{"formula": "CaAu6Ga2", "sg": "P-31m", "case": "neutral Ga interstitial, 27-atom cell", "xc": "PBEsol", "density of states within about 0.4 eV of the Fermi level [states/eV per atom]": 0.319}
{"formula": "monoclinic TiTaO4", "sg": "P2_1/c, #14", "case": "neutral Ti vacancy (VTi), 36-atom supercell", "xc": "r²SCAN", "density of states within about 0.4 eV of the Fermi level [states/eV per atom]": 0.252, "spin polarisation near the Fermi level [%]": 50.33, "net spin moment of the cell [μB]": 1.996, "largest spin moment on one atom [μB]": 0.607}
{"formula": "hexagonal TiMoS2Te2", "sg": "P-6m2, #187", "case": "Al substitutional on Mo (AlMo), 1 out of 4", "xc": "PBEsol", "density of states within about 0.4 eV of the Fermi level [states/eV per atom]": 0.699, "net spin moment of the cell [μB]": 0.000, "largest spin moment on one atom [μB]": 0.000}
{"formula": "cubic ScAgZn2", "sg": "Fm-3m, #225", "case": "Lu substitutional on Sc (LuSc), 1 out of 8", "xc": "r²SCAN", "density of states within about 0.4 eV of the Fermi level [states/eV per atom]": 0.353}
{"formula": "triclinic SnSi6C4Ge3", "sg": "P1, #1", "case": "Al substitutional on Si (AlSi) (site 1 of 6), 1 out of 18", "xc": "PBEsol", "density of states within about 0.4 eV of the Fermi level [states/eV per atom]": 0.150}
{"formula": "cubic RuO2", "sg": "Pa-3, #205", "case": "Pt substitutional on Ru (PtRu), 1 out of 8", "xc": "r²SCAN", "density of states within about 0.4 eV of the Fermi level [states/eV per atom]": 0.472}
{"formula": "tetragonal Nb5As4", "sg": "I4/m, #87", "case": "Sc substitutional on Nb (ScNb) (12-fold site), 1 out of 15", "xc": "PBEsol", "density of states within about 0.4 eV of the Fermi level [states/eV per atom]": 0.506}
{"formula": "tetragonal EuGa2Al2", "sg": "I4/mmm, #139", "case": "neutral Al vacancy (VAl), 25-atom supercell", "xc": "PBEsol+SOC", "density of states within about 0.4 eV of the Fermi level [states/eV per atom]": 1.047, "net spin moment of the cell [μB]": 34.22, "largest spin moment on one atom [μB]": 6.494, "largest orbital moment on one atom, in size [μB]": 0.338}
{"formula": "triclinic Ni3Sn2Sb2", "sg": "P1, #1", "case": "neutral Ni vacancy (VNi) (next to 2 Ni, 3 Sb and 3 Sn), 35-atom supercell", "xc": "PBEsol", "density of states within about 0.4 eV of the Fermi level [states/eV per atom]": 0.433}
{"formula": "tetragonal SrLa2Ag", "sg": "P4mm, #99", "xc": "PBEsol", "density of states within about 0.4 eV of the Fermi level [states/eV per atom]": 1.165}
{"formula": "hexagonal Ti4N2PSb", "sg": "P-6m2, #187", "case": "neutral Sb vacancy (VSb), 32-atom supercell", "xc": "r²SCAN", "density of states within about 0.4 eV of the Fermi level [states/eV per atom]": 0.532}
{"formula": "hexagonal CaAg6Ga4", "sg": "P-6m2, #187", "case": "Zn substitutional on Ga (ZnGa) (10-fold site), 25% Zn-doped", "xc": "TPSS", "density of states within about 0.4 eV of the Fermi level [states/eV per atom]": 0.354}
{"formula": "tetragonal Ir5Sn7", "sg": "I4mm, #107", "case": "Ru substitutional on Ir (RuIr) (9-fold site), 1 out of 15", "xc": "r2SCAN+rVV10", "density of states within about 0.4 eV of the Fermi level [states/eV per atom]": 0.374}
{"formula": "monoclinic TiPt7", "sg": "C2/m, #12", "case": "Mg substitutional on Ti (MgTi), 1 out of 4", "xc": "HSE06", "density of states within about 0.4 eV of the Fermi level [states/eV per atom]": 0.588}
{"formula": "rhombohedral VCo2Pt", "sg": "R-3m, #166", "case": "neutral Pt vacancy (Vac_Pt), 36-atom supercell", "xc": "r²SCAN", "remark": "doubtful", "density of states within about 0.4 eV of the Fermi level [states/eV per atom]": 0.688, "spin polarisation near the Fermi level [%]": -52.91, "net spin moment of the cell [μB]": 9.846, "largest spin moment on one atom [μB]": 1.931}
{"formula": "rhombohedral ordered Ta1.5Nb1.5Mo", "sg": "R-3m, #166", "xc": "r2SCAN+SOC", "density of states within about 0.4 eV of the Fermi level [states/eV per atom]": 1.091, "energy of mixing from Ta3Mo5 and Ta3Nb5 in the Im-3m structure [meV/atom]": 21.83}